Simulation summary

Formula; Symmetry; System; Functional; Remark; Result
CdV2Se4; C2/m, #12; -; PET-OMat-S (machine-learned potential); -; compression modulus 51 GPa
SiP2O6F2; P-3, #147; -1.5% biaxial strain parallel to (0001); rev-vdW-DF2; -; calculated direct band gap 6.402 eV
Al2PSb; I-42d; -0.8% uniaxial strain along [100]; HSE06; doubtful; CBM effective mass 0.36 mₑ
NbW2Mo4; C2/m, #12; 16 GPa; r²SCAN; -; "unit-cell parameter a 17.95 Å; b-axis length 4.416 Å; lattice parameter c 2.702 Å; ρ_calc 13.16 g/cm3; mean nearest-neighbour distance 2.683 Å; shortest Mo–neighbor distance in the first coordination shell 2.672 Å"
MgV2S4; Imm2, #44; 4 GPa; PBEsol; -; compression modulus 109 GPa
Nb2Mo5Co; Pmmm, #47; -; PET-OMat-S (machine-learned potential); without LO-TO splitting; ω_max(Γ) 259 1/cm
CaCuZnGe2; I-4m2; -; HSE12; -; cell volume per atom 18 Å^3/atom
NaCaCoH6; F-43m, #216; same cell size and shape as NaSrCoH6; B3PW91; -; calculated bandgap energy 4.5 eV